Simulation summary

Mg2Ni6BH in Fm-3m by PBEsol -> D_calc 6.68 g/cm³, total DOS at the Fermi energy 0.08 per eV per atom
manganese monotelluride in I4/mmm by r2SCAN+rVV10 -> D_calc 5.52 g/cm³, cohesion energy 3.46 eV/atom, total DOS at the Fermi energy 0.111 per eV per atom; vs measured: MnTe (P63/mmc): cohesive energy 585 kJ/mol (heats of formation); MnTe (hexagonal, P63/mmc): density 6 g/cm³ (298 K)
TaTe4I in P-1 by r2SCAN+rVV10 -> D_calc 6.93 g/cm³, energy relative to competing phases -15 meV/atom, cohesion energy 3.62 eV/atom
PrAcN2 in Cmmm by r2SCAN -> D_calc 6.82 g/cm³